Computed values

Co4TaCa2Si3 (P-4m2) (using the Ca2TaIr4Si3 cell parameters) was studied in DFT-PBEsol, where its elastic constant C33 equals 60.48 GPa, its elastic constant C44 equals 49.47 GPa, its νH equals 0.210, its speed of sound (longitudinal, polycrystalline) equals 4.461 km s⁻¹, its speed of sound (shear waves, polycrystal) equals 2.703 km s⁻¹ and its Debye temperature from elastic constants equals 344.2 K.
Within SevenNet-0 (machine-learned potential), NaYSSe (R3m) is found to have a ΔHf of -1.79 eV atom⁻¹.
Within DFT-r2SCAN, Ti2Zr2C3 (C2/m) (applied [001]–[010] shear of +4.5%) is found to have a near-Fermi-level density of states (DOS, window half-width ≈ 0.2 eV) of 0.392 states/eV per atom, an energy difference ΔE with respect to the unstrained lattice of 12.89 meV/atom and a shearing stress (τ) of 6.809 GPa.
Sn3O4 (P2_1/c) (-0.75% axial strain in the [001] direction) was studied in DFT-HSE06, where its computed lowest direct bandgap equals 2.765 eV.
Ga3AsSeS2 (Cm) was studied in PET-OMat-S (machine-learned potential) (remark: doubtful: it includes the strain energy of another functional's geometry), where its ΔHf equals -0.13 eV atom⁻¹.
Within PET-OMat-S (machine-learned potential), Co4Pd4Fe (C2/m) is found to have a ΔHf of 0.03 eV atom⁻¹.
GaIn7As4P4 (Pm) was studied in DFT-PBEsol, where its ΔHf equals -0.20 eV atom⁻¹.
Within DFT-PBEsol, Hf2CuCeN4 (Cmcm) ((001) in-plane biaxial strain of +1.6%) is found to have a near-Fermi-level density of states (DOS, window half-width ≈ 0.4 eV) of 0.928 states/eV per atom, a spin polarization ratio near the Fermi energy of 42.23 %, a largest atomic spin magnetic moment of 0.389 Bohr magnetons, an energy difference ΔE with respect to the unstrained lattice of 9.432 meV/atom and an average in-plane stress (σxx + σyy)/2 (tensile > 0) of 7.603 GPa.
Within optB88-vdW, HfTiFe4 (P-3m1) (remark: doubtful) is found to have a near-Fermi-level density of states (DOS, window half-width ≈ 0.4 eV) of 0.986 states/eV per atom, a spin polarization ratio near the Fermi energy of -11.22 % and a largest atomic spin magnetic moment of 1.823 Bohr magnetons.
Within DFT-HSE06, BiInZr4 (Cmmm) (remark: doubtful: it includes the strain energy of another functional's geometry) is found to have a ΔHf of -0.35 eV atom⁻¹.
KBiZr2O6 (R3) was studied in DFT-PBEsol, where its bulk modulus K equals 112 GPa.
cubic AlK3F6 was studied in SevenNet-l3i5 (machine-learned potential), where its volume per atom equals 16.4 Å³/atom.